DFT results

Calculations on Ni substituting for Fe in NaFeO2 in C2/m (1 in 8) with PBEsol (remark: doubtful: the moment doesn't fit the electron count, so bands are partly filled on this k-mesh) yield a total spin moment ms of the cell of 4.125 μ_B and a largest atomic spin magnetic moment of 3.347 μ_B.
With HSE06, we obtain for a neutral Ga vacancy in ScGaN2 in R-3m (28-atom cell) (remark: doubtful) a total spin moment ms of the cell of 3 μ_B.
With PBE, we obtain for Sb-site Hf (Hf_Sb) (site 1 of 2) in a sheet of Bi2Sb2S3Te3 (site fraction 1/4) (remark: doubtful) a total spin moment ms of the cell of 0.311 μ_B and a largest atomic spin magnetic moment of 0.023 μ_B.
Calculations on S-site P (P_S) (next to 3 Mo) in CrMoS2Se2 in P3m1 (P doping level: 25%) with rev-vdW-DF2 (remark: doubtful) yield a total spin moment ms of the cell of 0.308 μ_B and a largest atomic spin magnetic moment of 0.125 μ_B.
Calculations on a neutral Mo-on-S antisite defect (Mo_S) in MoWSSe3 in P3m1 (24-atom simulation cell) with LDA yield a total spin moment ms of the cell of 2 μ_B and a largest atomic spin magnetic moment of 1.685 μ_B.
With PBEsol, we obtain for a neutral Cd vacancy defect (v_Cd) in wurtzite cadmium monosulfide in P63mc (36-atom simulation cell) (remark: doubtful) a total spin moment ms of the cell of 0.486 μ_B and a largest atomic spin magnetic moment of 0.070 μ_B.
With PBE, we obtain for a neutral Ga vacancy defect (v_Ga) (site 2 of 2) in Ga2BiLaO6 in R3 (30-atom simulation cell) (remark: doubtful) a total spin moment ms of the cell of 0.250 μ_B and a largest atomic spin magnetic moment of 0.050 μ_B.
With PW91, we obtain for Cr substituting for W in WMoS2Te2 in P-6m2 (1 in 4) (remark: doubtful) a total spin moment ms of the cell of 0.242 μ_B and a largest atomic spin magnetic moment of 0.487 μ_B.
With LDA, we obtain for a neutral As interstitial (As_i) in Al4GaP3As2 in Cm (30-atom simulation cell) (remark: doubtful) a total spin moment ms of the cell of 0.000 μ_B and a largest atomic spin magnetic moment of 0.000 μ_B.
With PBE, we obtain for Si-site Ga (Ga_Si) in GeSiN2O in Cm (site fraction 1/6) a total spin moment ms of the cell of 0.995 μ_B and a largest atomic spin magnetic moment of 0.081 μ_B.
With rSCAN, we obtain for a neutral P interstitial in Al2PAs in R3m (under -1% of biaxial strain in the (0001) plane ({111} on the underlying cubic axes), 28-atom cell) a total spin moment ms of the cell of 1 μ_B and a largest atomic spin magnetic moment of 0.130 μ_B.
With PBE, we obtain for O-site P (P_O) (site 2 of 3) in thortveitite-type magnesium diarsenate (P doping level: 4.76%) a total spin moment ms of the cell of 1 μ_B and a largest atomic spin magnetic moment of 0.380 μ_B.
With r2SCAN, we obtain for Si-site Sb (Sb_Si) (site 1 of 2) in TiSiC2 in P3m1 (site fraction 1/8) a total spin moment ms of the cell of 0.998 μ_B and a largest atomic spin magnetic moment of 0.105 μ_B.
With PBEsol, we obtain for Zr substituting for Sc (site 2 of 2) in LaSc2RuO6 in R3 (12.5% Zr) a total spin moment ms of the cell of 3 μ_B and a largest atomic spin magnetic moment of 0.490 μ_B.
Calculations on Ca-site Y (Y_Ca) in α-calcium difluoride (site fraction 1/8) with PBE (remark: doubtful: the moment doesn't fit the electron count, so bands are partly filled on this k-mesh) yield a total spin moment ms of the cell of 0.531 μ_B and a largest atomic spin magnetic moment of 0.156 μ_B.
With r2SCAN+rVV10, we obtain for a neutral W vacancy defect (v_W) (site 3 of 4) in ordered WSe1.75Te0.25 in P3m1 (36-atom simulation cell) (remark: doubtful: the moment doesn't fit the electron count, so bands are partly filled on this k-mesh) a total spin moment ms of the cell of 0.716 μ_B and a largest atomic spin magnetic moment of 0.062 μ_B.
Calculations on S-site As (As_S) in a sheet of GaInSSe (site fraction 1/9) with HSE06@PBE (remark: doubtful) yield a total spin moment ms of the cell of 1 μ_B.
Calculations on O-site N (N_O) (site 1 of 4) in ordered Hf0.25Ti0.75O2 in P2/m (N doping level: 12.5%) with revPBE yield a total spin moment ms of the cell of 1 μ_B and a largest atomic spin magnetic moment of 0.359 μ_B.
With r2SCAN+D3(BJ)-ATM, we obtain for P substituting for Te in InGa3TeSe3 in P3m1 (under -0.75% of biaxial strain in the (0001) plane (on the ordered crystal's own axes), 1 in 4) (remark: doubtful: the moment doesn't fit the electron count, so bands are partly filled on this k-mesh) a total spin moment ms of the cell of 0.556 μ_B and a largest atomic spin magnetic moment of 0.070 μ_B.
Calculations on In-site Pb (Pb_In) (site 1 of 4) in Al3In5P7As in Cm (Pb doping level: 20%) with HSEsol (remark: doubtful) yield a total spin moment ms of the cell of 0.111 μ_B and a largest atomic spin magnetic moment of 0.015 μ_B.
Calculations on a neutral Eu vacancy defect (v_Eu) in Y2EuSe4 in I-42d (28-atom simulation cell) with PBE yield a total spin moment ms of the cell of 19 μ_B and a largest atomic spin magnetic moment of 6.541 μ_B.
With r2SCAN+D3(BJ)-ATM, we obtain for a neutral Si vacancy defect (v_Si) in α-quartz silicon(IV) oxide in P3221 (27-atom simulation cell) a total spin moment ms of the cell of 4 μ_B and a largest atomic spin magnetic moment of 0.775 μ_B.
With LDA, we obtain for a neutral Se-on-Sb antisite (site 2 of 4) in Sb4Te5Se in P1 (30-atom cell) (remark: doubtful) a total spin moment ms of the cell of 0.034 μ_B and a largest atomic spin magnetic moment of 0.006 μ_B.
Calculations on Mg-site Ag (Ag_Mg) (site 1 of 2) in SnCdMg2O4 in Pm (site fraction 1/8) with vdW-DF-cx (remark: doubtful) yield a total spin moment ms of the cell of 0.424 μ_B and a largest atomic spin magnetic moment of 0.055 μ_B.